We ran r2SCAN + T-matrix and Boltzmann transport on a Na(i) center in wurtzite ZnO in P6_3mc (charge +1, defect conc. 1E20 cm-3, w/o free-carrier scattering) (remark: this method missed its lab check on dopants that give free carriers; the defect's scattering is probably a little low) and found that its κ_lat perpendicular to c at room temperature is 32.3 W/mK and its κph(300 K) along c is 36.1 W/mK.

When a Cr(Al) center in zincblende AlP in F-43m (q = +1, S = 2/2, without phonon–carrier scattering, n_def = 1×10²⁰ cm⁻³) is calculated with PBEsol (partly with r2SCAN force constants) + T-matrix and Boltzmann transport (remark: the same calculation in r2SCAN missed its lab check on dopants that give free carriers; the defect's scattering is probably a little low; leaves out scattering by the defect's spin or reorientation), the κ_lat at room temperature with boundary scattering (L = 20 nm) is 9.81 W/mK, the κ_lat at room temperature with boundary scattering (L = 100 nm) is 20.4 W/mK and the κ_lat at room temperature with boundary scattering (L = 1000 nm) is 37.8 W/mK.

We ran PBEsol (partly with r2SCAN force constants) + T-matrix and Boltzmann transport on a Ru(Al) center in wurtzite AlN in P6_3mc (charge state -2, 3 unpaired electrons, free-carrier scattering neglected, directionally averaged) (remark: the same calculation in r2SCAN missed its lab check on dopants that give free carriers; the defect's scattering is probably a little low; leaves out scattering by the defect's spin or reorientation) and found that its κL at room temperature with 1 × 10¹⁷ defects/cm³ is 310 W/mK, its κph (T = 300 K, n_def = 1 × 10¹⁸ cm⁻³) is 295 W/mK, its kL (300 K, defect conc. 1e19 cm⁻³) is 226 W/mK, its κL at room temperature with 1 × 10²⁰ defects/cm³ is 96.9 W/mK and its κL at room temperature with 1 × 10²¹ defects/cm³ is 28.1 W/mK.

When Gd on Zn's site in ZnInGaO4 in R3m (ordered model, charge +1, no free-carrier scattering, 1e20 defects/cm³, averaged over directions) is calculated with r2SCAN + T-matrix and Boltzmann transport (remark: this method missed its lab check on dopants that give free carriers; the defect's scattering is probably a little low; the real, disordered material conducts heat much less well), the κ_lat at room temperature with boundary scattering (L = 20 nm) is 4.85 W/mK, the κ_lat at room temperature with boundary scattering (L = 100 nm) is 7.50 W/mK and the κ_lat at room temperature with boundary scattering (L = 1000 nm) is 11.1 W/mK.

We ran r2SCAN + T-matrix and Boltzmann transport on Mn on Ga's site in beta-Ga2O3 in C2/m (octahedral Ga site, neutral, 4 unpaired electrons, 1e20 defects/cm³, averaged over directions) (remark: this method missed its lab check; leaves out scattering by the defect's spin or reorientation) and found that its κ_lat at room temperature with the defects modeled as pure mass disorder is 18.6 W/mK and its κL (300 K, defect IFC perturbation only) is 17.3 W/mK.

We ran r2SCAN + T-matrix and Boltzmann transport on an Y(Si) center in 3C-SiC (q = +1, S = 2/2, without phonon–carrier scattering, n_def = 1×10²⁰ cm⁻³) (remark: this method missed its lab check on dopants that give free carriers; the defect's scattering is probably a little low; leaves out scattering by the defect's spin or reorientation; may not be converged in the phonon mesh) and found that its κ_lat at room temperature with boundary scattering (L = 20 nm) is 28.6 W/mK, its κ_lat at room temperature with boundary scattering (L = 100 nm) is 59.1 W/mK and its κ_lat at room temperature with boundary scattering (L = 1000 nm) is 88.4 W/mK.

When As on Hf's site in monoclinic HfO2 in P21/c (charge +1, no free-carrier scattering, 1e20 defects/cm³, averaged over directions) is calculated with PBEsol (partly with r2SCAN force constants) + T-matrix and Boltzmann transport (remark: the same calculation in r2SCAN missed its lab check on dopants that give free carriers; the host's anharmonic force constants fit less well than usual), the κ_lat at room temperature with the defects modeled as pure mass disorder is 12.6 W/mK.

We ran r2SCAN + T-matrix and Boltzmann transport on a P(Si) center in β-Si3N4 (q = -3, P relaxed into a vacancy–P_i-like complex, phonon–electron scattering omitted, n_def = 1 × 10^20 cm^-3, directional avg.) (remark: this method missed its lab check on dopants that give free carriers; may not be converged in the phonon mesh; this method makes the pure crystal's conductivity far too high) and found that its κ_lat at room temperature with the defects modeled as pure mass disorder is 204 W/mK.

When a F(P) center in c-BP (net charge -1 e, 1 unpaired e⁻, F relaxed away from the ideal site, free-carrier scattering not included) is calculated with r2SCAN + T-matrix and Boltzmann transport (remark: this method missed its lab check on dopants that give free carriers; leaves out scattering by the defect's spin or reorientation), the κL at room temperature with 1 × 10¹⁷ defects/cm³ is 469 W/mK, the κph (T = 300 K, n_def = 1 × 10¹⁸ cm⁻³) is 445 W/mK, the kL (300 K, defect conc. 1e19 cm⁻³) is 335 W/mK, the κL at room temperature with 1 × 10²⁰ defects/cm³ is 153 W/mK and the κL at room temperature with 1 × 10²¹ defects/cm³ is 52.0 W/mK.

We ran PBEsol (partly with r2SCAN force constants) + T-matrix and Boltzmann transport on a W(Ge) center in rutile GeO2 (charge +2, defect conc. 1E20 cm-3, w/o free-carrier scattering) (remark: the same calculation in r2SCAN missed its lab check on dopants that give free carriers; the defect's scattering is probably a little low; rough, as a distortion around the defect is nearly unstable) and found that its κ_lat perpendicular to c at room temperature is 25.7 W/mK and its κph(300 K) along c is 42.6 W/mK.

When a W(In) center in wurtzite InN (charge +3, defect conc. 1E20 cm-3, w/o free-carrier scattering) is calculated with r2SCAN + T-matrix and Boltzmann transport (remark: this method missed its lab check on dopants that give free carriers; the defect's scattering is probably a little low), the κ_lat perpendicular to c at room temperature is 50.4 W/mK and the κph(300 K) along c is 52.1 W/mK.

When an Al(i) center in wurtzite GaN (direction-averaged, defect charge +1, carrier-phonon scattering not included) is calculated with r2SCAN + T-matrix and Boltzmann transport (remark: this method missed its lab check on dopants that give free carriers; the defect's scattering is probably a little low), the κL at room temperature with 1 × 10¹⁷ defects/cm³ is 239 W/mK, the κph (T = 300 K, n_def = 1 × 10¹⁸ cm⁻³) is 230 W/mK, the kL (300 K, defect conc. 1e19 cm⁻³) is 184 W/mK, the κL at room temperature with 1 × 10²⁰ defects/cm³ is 85.0 W/mK and the κL at room temperature with 1 × 10²¹ defects/cm³ is 27.7 W/mK.

When Nb on Ga's site in zinc-blende GaAs in F-43m (charge +1, 1 unpaired electron, no free-carrier scattering, 1e20 defects/cm³) is calculated with r2SCAN + T-matrix and Boltzmann transport (remark: this method missed its lab check on dopants that give free carriers; the defect's scattering is probably a little low; leaves out scattering by the defect's spin or reorientation; sensitive to a small gap between the defect's levels), the κ_lat at room temperature with boundary scattering (L = 20 nm) is 5.37 W/mK, the κ_lat at room temperature with boundary scattering (L = 100 nm) is 10.3 W/mK and the κ_lat at room temperature with boundary scattering (L = 1000 nm) is 16.9 W/mK.

We ran PBEsol (partly with r2SCAN force constants) + T-matrix and Boltzmann transport on a Sc(Al) center in corundum (Al2O3) (orientation-averaged, 1E20 defects/cm3, defect charge -1 e, 1 unpaired e⁻, free-carrier scattering not included) (remark: the same calculation in r2SCAN missed its lab check on dopants that give free carriers; leaves out scattering by the defect's spin or reorientation; sensitive to a small gap between the defect's levels) and found that its κ_lat at room temperature with the defects modeled as pure mass disorder is 35.1 W/mK.

We ran PBEsol (partly with r2SCAN force constants) + T-matrix and Boltzmann transport on an As(O) center in wurtzite BeO (charge q = 0, spin moment 1 μB, orientationally averaged) (remark: the same calculation in r2SCAN missed its lab check; leaves out scattering by the defect's spin or reorientation; from a small supercell, whose images affect the defect strongly; rough, as an atom is too loosely held to be harmonic) and found that its κL at room temperature with 1 × 10¹⁷ defects/cm³ is 369 W/mK, its κph (T = 300 K, n_def = 1 × 10¹⁸ cm⁻³) is 354 W/mK, its kL (300 K, defect conc. 1e19 cm⁻³) is 275 W/mK, its κL at room temperature with 1 × 10²⁰ defects/cm³ is 105 W/mK and its κL at room temperature with 1 × 10²¹ defects/cm³ is 19.5 W/mK.

We ran r2SCAN + T-matrix and Boltzmann transport on a C(Al) center in Al1 Sb1 in F-43m (charge -1, defect conc. 1E20 cm-3, w/o free-carrier scattering) (remark: this method missed its lab check on dopants that give free carriers; the defect's scattering is probably a little low) and found that its κL (300 K, defect IFC perturbation only) is 32.0 W/mK.